When cubic GeTe(110) covered by cubic TiCoSb(110) is calculated with r2SCAN+rVV10 with HSE06 band edges, the VBM of the film relative to the substrate is -0.820 eV and the CBM of the film relative to the substrate is 0.299 eV.

When cubic SrTiO3(100) covered by rhombohedral Ca2PI(10-14) is calculated with r2SCAN+rVV10 with HSE06 band edges, the VBM of the film relative to the substrate is 2.54 eV and the CBM of the film relative to the substrate is 1.53 eV.

We ran r2SCAN+rVV10 with HSE06 band edges on P-3m1 Nd2O2Se(0001) on P21/c La2Si2O7(001) (remark: 4f levels left out) and found that its VBM of the film relative to the substrate is 2.79 eV and its CBM of the film relative to the substrate is -1.17 eV.

We ran r2SCAN+rVV10 with HSE06 band edges on SnSe(010) [Cmcm] covered by hexagonal Al5C3N(0001) and found that its VBM of the film relative to the substrate is -0.667 eV and its CBM of the film relative to the substrate is 1.14 eV.

When I4/mmm Ca2ZnN2(001) on P4mm BaTiO3(100) is calculated with r2SCAN+rVV10 with HSE06 band edges, the VBM of the film relative to the substrate is 1.67 eV and the CBM of the film relative to the substrate is -0.0160 eV.

We ran r2SCAN+rVV10 with HSE06 band edges on Fm-3m AgBr(100) on Pm-3m BaSnO3(100), fit 2 and found that its VBM of the film relative to the substrate is 2.06 eV and its CBM of the film relative to the substrate is 1.42 eV.

When cubic Mg2Si(111) covered by trigonal La2O3(0001) is calculated with r2SCAN+rVV10 with HSE06 band edges, the VBM of the film relative to the substrate is -3.50 eV and the CBM of the film relative to the substrate is 1.23 eV.

When orthorhombic InS(010) covered by orthorhombic SnS(100), coincidence cell 2 is calculated with r2SCAN+rVV10 with HSE06 band edges, the VBM of the film relative to the substrate is 1.62 eV and the CBM of the film relative to the substrate is 0.958 eV.